W3MoSi8 [Pmmm], In substituting for Si (next to 5 Si and 5 W), 1 in 16 by SevenNet-l3i5 (machine-learned potential) => substitutional energy 2.81 eV
orthorhombic SnGeSiN₄ [Imma, No. 74], gallium incorporated on the germanium sublattice, 1 in 4 by DFT-PBE => substitutional energy 0.97 eV
trigonal CdGa₂ [P3̄m1, No. 164], silicon incorporated on the gallium sublattice, 1 in 18 by DFT-PBE (remark: doubtful) => substitutional energy 0.77 eV
tetragonal KLiTe [P4/nmm, No. 129], lead incorporated on the lithium sublattice, under +1.5% of biaxial strain in the (001) plane, 1 in 8 by r2SCAN+D3(BJ) (remark: doubtful: it includes the strain energy of another functional's geometry) => substitutional energy 3.62 eV
ZrO2 [P42/nmc], Cl substituting for O, 1 in 16 by DFT-PBE (remark: doubtful: it includes the strain energy of another functional's geometry) => substitutional energy 6.07 eV
β-Sn₃N₄, carbon incorporated on the nitrogen sublattice (site 2 of 2), 1 in 16 by RPBE (remark: doubtful: it includes the strain energy of another functional's geometry) => substitutional energy 2.18 eV
hexagonal WMoS₂Se₂ [P6̄m2, No. 187], antimony incorporated on the selenium sublattice, 1 in 8 by rev-vdW-DF2 => substitutional energy 2.15 eV
trigonal CaGaGeH [P3m1, No. 156], zinc incorporated on the gallium sublattice, 1 in 9 by DFT-PBE (remark: doubtful) => substitutional energy 0.40 eV